Calculations on the reaction O-H* + Si2H6 → O-SiH2(SiH3)* + H2 (first ligand exchange) on a-SiO2 at a surface coverage of 4.1 OH/nm² (simulation cell of area 1.45 nm²) with r²SCAN+rVV10 (remark: one patch of a glass that a learned potential made) yield a theoretical energy gap of the reacted thin slab including surface states once any gaseous product has left of 5.61 eV.

Calculations on the reaction SiHCl(g) + H* → SiH2Cl* (insertion in a surface bond) at a surface Si atom on H/Si(111) (simulation cell of area 1.15 nm²) with r²SCAN+rVV10 (remark: its k-points omit Γ, so the gap may be too wide) yield a theoretical electronic gap of the thin slab model with its surface states prior to the reaction step of 1.26 eV, a theoretical thin-slab band gap including surface states at the transition state of 1.25 eV and a theoretical energy gap of the thin slab including surface states with the products bound to the surface of 1.26 eV.

With HSE06-D3(BJ)//r²SCAN+rVV10, we obtain for the etch step PF3(g) → F (on 1 Si) + PF2 (on 1 N), with the surface's N-Si and N-Si parted (PF3 breaking its P-F bond) on clean (10-10) face of beta-Si3N4 (in-plane cell area of 1.32 nm²) a theoretical thin-slab bandgap (before the etch step, surface states included) of 2.74 eV, a position of the slab's highest filled level prior to reaction, with the vacuum level set to zero of -5.70 eV, an energy of the lowest unoccupied state of the initial slab, referenced to vacuum of -2.96 eV and a theoretical E_gap (thin slab, incl. surface states, products adsorbed) of 2.94 eV.

Calculations on the etch step (*Ge)2(*GeCl)SiCl + HCl(g) → (*Ge)(*GeCl)SiCl2 + *GeH (HCl breaking the Si-Ge back bond) on Cl-covered Si0.5Ge0.5(100) surface (2×1, 1 Cl on each dimer atom) (at the Si atom initially bonded to one Cl (2.04 Å) and three Ge (2.38, 2.39, 2.46 Å), 2.38 Å bond cleaved, 1.22 nm² surface cell) with HSE06-D3(BJ)//r²SCAN+rVV10 (remark: its k-points omit Γ, so the gap may be too wide; one random arrangement of the alloy) yield a theoretical thin-slab bandgap (before the etch step, surface states included) of 1.89 eV, a position of the slab's highest filled level prior to reaction, with the vacuum level set to zero of -6.60 eV, an energy of the lowest unoccupied state of the initial slab, referenced to vacuum of -4.71 eV, a theoretical band gap of the thin slab at the transition state, including surface states of 1.92 eV and a theoretical E_gap (thin slab, incl. surface states, products adsorbed) of 1.98 eV.